Simulation summary

Formula & Symmetry & System & Functional & Volume [Å^3/atom] \\
\hline
Os2YP2 & No. 139 & - & DFT-r2SCAN & 15.8 \\
AlInCl6 & No. 5 & -0.5% biaxial strain in the (001) plane & HSE06+D3 & 25.2 \\